DFT results

formula  case  theory  remark  result
fluorosilicate glass (SiOF) with 7% F (modelled as Si36F8O68)  reaction Si-F + HBr → Si-Br + HF of one molecule with one Si-F bond, at one 1.58 Å bond picked as typical, with the attacked Si bonded to F at 1.58, O at 1.60, O at 1.60 and O at 1.63 Å, and the leaving F to 1 Si, at the transition state  r2SCAN+rVV10  the glass is a bond-switching model  imaginary frequency (rest of the glass fixed) 317 1/cm; distance of the departing fluorine atom from the attacked silicon atom 1.83 Å; r(Si_attacked–Br_molecule) 2.65 Å; distance between the Br of the molecule and the transferred H 1.69 Å; F(leaving)–H(transferred) distance 1.15 Å
transition state for CH3CH2OH + cyclo[NHSiH2NHSiH2] → CH3CH2OSiH2NHSiH2NH2 in the gas phase  singlet path; second reactant: a molecular model of a silazane ring of two Si; surface modeled: silicon nitride  ωB97X-D3(BJ)  -  imaginary-mode wavenumber (magnitude) 506 1/cm; total Hirshfeld charge of the reactant 1 fragment 0.20 e
dissociation step *SiH3SiH2SiH2 → *SiH3SiH2 + *SiH2 on the (100) facet of CoSi terminated by both Co and Si  -  harmonic transition-state theory on RPBE//rev-vdW-DF2  an adsorbate has partly split; only an estimate, as no saddle converged  log10 of the rate constant of the forward reaction in s⁻¹ at 200 °C 6.9; log10 of the rate constant of the forward reaction in s⁻¹ at 300 °C 8.0; log10 of the rate constant of the forward reaction in s⁻¹ at 400 °C 8.8
N2H4 adsorbed on θ-TaN(0001), with a full layer of NH in the places of the next N  coverage 1.12 per nm², intact  r2SCAN+rVV10  not checked against measurements; an idealized termination  ΔE_ads (negative means binding) -0.36 eV
bare beta-Si3N4 (0001)  band of the twist of CH2 bonded to C and N (the lower in wavenumber of 2 such; one mode per cell) at the reacting site after the step Hf(NEtMe)4 → Hf(NEtMe)3* + NEtMe*, in-plane cell area of 1.5 nm²  r2SCAN+rVV10  not checked against measurements; the product may have lower forms  absolute IR intensity A per cell (E-field perpendicular to the surface) 0.3 km/mol
macedonite (lead(II) titanate)  ruthenium substitutional on lead  DD-RSH-CAM  less sure for a partly filled d or f shell  double acceptor level (2-/-) above Ev 2.88 eV; double acceptor level (2-/-) below Ec 1.00 eV
NH-terminated TiN(111) (a full NH monolayer on the sites of the next N layer)  reaction N-H* + HfCl4 → N-HfCl3* + HCl, A = 0.93 nm² per cell  RPBE//r2SCAN+rVV10  not checked against measurements  adsorbed-product state energy with respect to the isolated reactants 0.01 eV; reaction energy from the separated reactants to the separated products 0.05 eV; E_des of the gaseous product 0.05 eV
*CHCCHCCH → *CHCCHCC + *H on the Al/Ir-terminated IrAl(110) facet  -  harmonic transition-state theory on optB88-vdW//rev-vdW-DF2  the same calculation in rev-vdW-DF2 missed its lab check on barriers; a much lower path may exist  log10 of the rate constant of the forward reaction in s⁻¹ at 200 °C 1.8; log10 of the rate constant of the forward reaction in s⁻¹ at 300 °C 3.9; log10 of the rate constant of the forward reaction in s⁻¹ at 400 °C 5.3; log10 of the reverse rate constant in s⁻¹ at 300 °C, per site at unit coverages 3.5